4H-SiC, Si vacancy (VSi), quasi-cubic (k) Si site, total magnetic moment 3 μB for q = -1 and 2 μB for q = -2, metastable configuration for q = -1 / HISS (remark: the carrier changes its orbital on the way; such barriers missed their lab check, and real ones can be far lower) / Marcus capture barrier (electron capture at charge -1) 0.16 eV
F at the Σ5 [001] symmetric tilt grain boundary with (210) boundary plane in fcc Ir, 1.21 at/nm² of solute / RPBE (remark: the same calculation in r2SCAN missed its lab check) / segregation energy from its most stable site in bulk Ir (negative if bound) (most stable site) -1.34 eV
BN in F-43m, Fe on B's site, charge +1, no free-carrier scattering, 1e20 defects/cm³ / PBEsol (partly with r2SCAN force constants) + T-matrix and Boltzmann transport (remark: the same calculation in r2SCAN missed its lab check on dopants that give free carriers; the defect's scattering is probably a little low; from a small supercell, whose images affect the defect strongly) / lattice thermal conductivity at 200 K 593 W/(m K) / lattice thermal conductivity at 400 K 331 W/(m K) / lattice thermal conductivity at 600 K 275 W/(m K)
vacuum-separated HfO2 (001) slab containing 4 cation planes and constructed from the tetragonal structure (space group P42/nmc), indexing cell: 3.6 × 3.6 × 5.2 Å, surface substitution: O → 2 F, count on each face: 2 per 25 Å² cell / HSE06 on r2SCAN+rVV10 geometries (remark: not checked against measurements) / energy of the crystal that it was cut from relative to the bulk monoclinic (P21/c) phase 154.7 meV per cation
amorphous InGaZnO4 with 6.9 OH per 100 Å² of surface, reaction O-H* + HfCl4 → O-HfCl3* + HCl, 1.16 nm² supercell, gas pressure 10 Pa / transition-state theory on HSE06-D3(BJ)//r2SCAN+rVV10 (remark: r2SCAN+rVV10 missed its lab check on sticking probabilities; includes a rearrangement of the surface; one patch of a glass that a learned potential made; the adsorbed molecule has a nearly broken bond; the slab has a lower form) / Arrhenius activation energy of the reaction from the adsorbed state (250 °C) 1.43 eV / log10 of the rate constant of the reaction from the adsorbed state in s⁻¹ (250 °C) -1.0
complex between the products HF and Si(OSiH3)3(SCH2CH3) of the gas-phase reaction of CH3CH2SH with SiF(OSiH3)3, singlet; second reactant: a molecular model of a fluoride; surface modeled: silica / ωB97X-D3(BJ) / Si-S distance (bond that the reaction forms) 2.13 Å / Si-S Mayer bond order (bond that the reaction forms) 1.07
bare Si(001)-2×1, band of the bend of SiH bonded to three Si (2 modes per cell) at the reacting site after the step AsH3(g) → AsH2* + H* (at the two atoms of one dimer (bare Si and bare Si)), cell area 2.4 nm² / PBEsol (remark: not checked against measurements; the product may have lower forms) / infrared intensity (per cell, field normal to the surface) 0.1 km/mol
α-quartz SiO2 in P3221, C on Si's site next to Ge on Si's site, charge -1, spin 1/2, about C1 symmetry, nucleus: Ge with 4 O at 1.80 to 2.00 Å, part of the defect and with the most spin / r2SCAN on HSE06 geometries (remark: this charge is never the stable one; the isotropic part lacks core polarization) / isotropic ⁷³Ge hyperfine coupling a -863 MHz / axial ⁷³Ge hyperfine coupling b (A∥ = a + 2b) -11.8 MHz
amorphous In-Ga-Zn oxide (In:Ga:Zn = 10:1:1), O atom (neighbours Zn at 1.98 Å (which has 5 O), In at 2.19 Å (5 O), In at 2.24 Å (6 O), In at 2.37 Å (6 O); 2.38 Å from the defect) at an O vacancy (charge +2; the missing O was bonded to 2 In and 1 Zn; nearest metals In at 2.1 Å, Zn at 2.2 Å, In at 2.6 Å, In at 3.3 Å and In at 3.4 Å), 1 eV broadening, energy scale calibrated to ZnO's measured peak / r2SCAN with half a core hole (remark: such values missed their lab check; a learned potential made the glass) / onset of the O K-edge absorption (where the cross-section reaches 0.25 Mb) 530.86 eV / centroid of the O K-edge absorption (over 528 to 548 eV) 538.09 eV / peak energy of the O K-edge absorption (1st of 2 peaks) 533.7 eV / peak energy of the O K-edge absorption (2nd of 2 peaks) 537.2 eV
amorphous 5:1:3 indium-gallium-zinc oxide, Zn atom (bonded to 4 O at 1.93 to 2.09 Å), non-defective cell, melt-quench realization 2 / r2SCAN with semicore states (remark: such values missed their lab check; a learned potential made the glass) / quadrupole coupling C_Q of ⁶⁷Zn 25.6 MHz
pair of neutral B and S atoms in vacuum, lowest-lying state found, unrestricted orbitals / scalar-relativistic r2SCAN / expectation value of S² (1.3 Å apart) 0.76 / expectation value of S² (1.4 Å apart) 0.77
the aqueous cleavage of the Si-N bond of Si(NH2)3-NHSiH3 (a cluster model of silicon nitride) by water (helped by H2PO4⁻), 3 further explicit waters, etchant at 1 mol/L, an alternative to the lowest path found, associative path / LC-ωPBE-D3(BJ)/SMD//B3LYP-D4 (remark: this method missed its lab check; ωB97M-V's Si-N barriers are far below those from measured etch rates) / Gibbs energy barrier at 25 °C (largest rise from the reactants or any minimum reached first) 40.0 kJ/mol
gas-phase reaction Si(OEt)4 → Si(OH)(OEt)3 + C2H4 / ωB97M-V//PBE0-D3(BJ) (remark: not checked against measurements) / reaction enthalpy at 298 K 58.5 kJ/mol / Gibbs energy of reaction at 298 K and 1 bar 5 kJ/mol / Gibbs energy of reaction at 500 K and 1 bar -33 kJ/mol / Gibbs energy of reaction at 700 K and 1 bar -72 kJ/mol
pair of neutral Co and Cd atoms in vacuum, lowest electronic state found, relative to the separated-atom limit / scalar-relativistic LDA (remark: not checked against measurements) / interaction energy (2.2 Å apart) -0.658 eV / interaction energy (2.4 Å apart) -0.957 eV
sinoite (Si2N2O), defect pair of an interstitial H atom and P replacing Si (H(i)–P(Si)), charge +1, spin 1/2, about C1 symmetry, nucleus: Si with 1 O at 1.62 Å and 3 N at 1.72 to 1.74 Å, 2.82 Å from the atom with the most spin / DD-PBE0 on HSE06 geometries (remark: this charge is never the stable one; the isotropic part lacks core polarization) / isotropic ²⁹Si hyperfine coupling a -1.58 MHz / axial ²⁹Si hyperfine coupling b (A∥ = a + 2b) -0.55 MHz
gas-phase dissociative electron attachment e⁻ + AlMe2(iBu) → AlMe(iBu)⁻ + CH3 / r2SCAN-D4//ωB97X-D3(BJ) (remark: not checked against measurements) / thermochemical threshold energy at 0 K 2.42 eV